DFT results

According to r2SCAN, tetragonal Li2MgZrO4 (lithium magnesium zirconium oxide) in I-4m2, tetragonal has an energy of formation of -2.95 eV per atom. According to PBE+D3(BJ), a substitutional As impurity at the Se site (As_Se) (site 3 of 3) in trigonal Se3TeW2 in P3m1, trigonal (16.7% As-doped) (remark: doubtful) has a net spin moment of the cell of 0.088 μB and a largest spin moment on one atom of 0.039 μB. At the SevenNet-l3i5 (machine-learned potential) level, Be2Zn6S6TeSe in Pm shows a bulk modulus of 67 GPa. At the MACE-MPA-0+D3(BJ) (machine-learned potential) level, rhombohedral In2SeTe in R3m, rhombohedral (remark: without LO-TO splitting) shows a top optical phonon of 206 cm⁻¹. At the SCAN level, a (100)-oriented film of Cl4H2Mg3 (slab thickness of about 7 Å, surface indexed in the ordered cell) shows an electron affinity of 2.73 eV. According to PBEsol, the (11-20) surface of Zn4SSe2Te in P3m1 (6.1 Å film) has an ionization potential of 5.77 eV. According to SCAN, a substitutional As impurity at the Si site (As_Si) (site 4 of 6) in triclinic GeSi11 in P1, triclinic (1 of 33 replaced) (remark: doubtful: it includes the strain energy of another functional's geometry) has a substitution energy of 0.54 eV. At the LAK level, Al6As4BiSb in C222 shows a hole mass (harmonic mean over directions) of 0.234 m_e. At the PBE level, the (001) face of orthorhombic SrMgO2 (strontium magnesium oxide) in Pnma, orthorhombic (film thickness 17.1 Å) shows a mean distance to the nearest neighbour of 2.121 Å, a distance between the film's outermost nuclei of 15.35 Å and a shortest distance between two atoms of 1.883 Å. At the PBEsol level, a neutral C-on-N antisite in Zr4Al2CN in P-3m1 (32-atom cell, from the pure elements) shows a defect formation energy of 1.82 eV. At the PBEsol level, the (11-20) face of trigonal ScAlN2 (scandium aluminum nitride) in P3m1, trigonal (film thickness 6.7 Å) shows an ionization potential of 4.45 eV. According to PBEsol, the (110) face of tetragonal CdZnTe2 (cadmium zinc telluride) in I-42d, tetragonal (film thickness 11.1 Å) has a mean distance to the nearest neighbour of 2.649 Å, a distance between the film's outermost nuclei of 9.534 Å and a shortest distance between two atoms of 2.573 Å. At the PBE level, the neutral Mg vacancy (V_Mg) in rhombohedral MgScAlO4 (magnesium scandium aluminum oxide) in R3m, rhombohedral (biaxial ε_∥ = +0.5%, (0001) plane in the ordered lattice's basis, cell size 28 atoms) shows a mean outward shift of the defect site's first shell of neighbours of 0.147 Å and a largest shift of a host atom of 0.164 Å. According to SevenNet-l3i5 (machine-learned potential), monoclinic O7Sc2SiTi in Cm, monoclinic has an energy of formation of -3.22 eV per atom. According to PBE, tetragonal AlInSb2 (aluminum indium antimonide) in P-4m2, tetragonal has a volume of 33.1 Å³ per atom. At the PBEsol level, a substitutional In impurity at the W site (In_W) in a sheet of WTe2 (tungsten telluride) (25% In-doped) shows a work function of 4.60 eV. At the PBE level, a (001)-oriented film of MnO (manganese oxide) (thickness ≈ 11 Å, Cu substituted for the outermost Mn) shows a calculated band gap of 0.00 eV. Experiment gives the (110) surface of GaAs (F-43m) an ionisation energy of 5.5 eV (zinc blende, single crystal, (110) face, cleaved in UHV). According to LDA, the (110) surface of zinc-blende GaAs in F-43m (8.1 Å film) has an ionization potential of 5.12 eV. At the PBE level, the (100) face of tetragonal NbAs (niobium arsenide) in I4_1md, tetragonal (film thickness 5.2 Å) (remark: doubtful: it includes the strain energy of another functional's geometry) shows a surface energy of 2.26 J/m². At the r2SCAN level, the neutral Pd vacancy (V_Pd) in cubic PdTe2 (palladium telluride) in Pa-3, cubic (Te-rich environment, 24 atoms per supercell) (remark: doubtful: it includes the strain energy of another functional's geometry) shows a defect formation energy of 0.23 eV. According to PBE, a (101) film of NiFe (about 8 Å thick) has a lattice constant a of 2.514 Å, a lattice constant b of 4.372 Å, a mean distance to the nearest neighbour of 2.474 Å and a height between the outermost atoms of 6.139 Å. At the PBEsol+D3 level, monoclinic Bi2S3Sb2Se3 in Cm, monoclinic (remark: doubtful: the gap is so narrow that the bands may be crossed or inverted) shows a calculated band gap of 0.14 eV. At the LDA level, the (100) surface of MnCoSi in Pnma (8.4 Å film) shows a work function of 4.36 eV. At the optB88-vdW level, rhombohedral S3SeW2 in R3m, rhombohedral shows a calculated widest gap near the Fermi level of 0.874 eV and a calculated gap between filled and empty levels of 0.874 eV. At the HSE06 level, the (11-20) face of trigonal BeCdHgSe3 (beryllium cadmium mercury selenide) in P3m1, trigonal (film thickness 6.1 Å) shows a calculated smallest direct gap of 2.323 eV. At the PBE level, cubic Sc-Cu-Ag compound Sc2CuAg in Fm-3m, cubic shows a volume of 18.8 Å³ per atom. At the PBEsol level, the (100) face of neighborite (F3MgNa) (film thickness 11.0 Å) shows an ionization potential of 8.10 eV. According to PBE, CoNiB in Ima2 has a net moment of 0.19 μB per atom. According to LDA, a substitutional Cd impurity at the Al site (Cd_Al) in trigonal AlAsIn2Sb2 in P3m1, trigonal (1 of 4 replaced) has a density of states within about 0.4 eV of the Fermi level of 0.156 states/eV per atom. At the PBEsol level, a substitutional Bi impurity at the Mg site (Bi_Mg) in rhombohedral MgO6Si2Zn in R3, rhombohedral (1 of 4 replaced) shows a substitution energy of 8.12 eV. At the MACE-MPA-0 (machine-learned potential) level, tetragonal HfTiC2 (hafnium titanium carbide) in P4/mmm, tetragonal shows a volume of 11.6 Å³ per atom. According to PBE+D3(BJ)+SOC, monoclinic AlAsIn2P2 in Cm, monoclinic (remark: doubtful: it includes the strain energy of another functional's geometry) has an energy of formation of -0.27 eV per atom.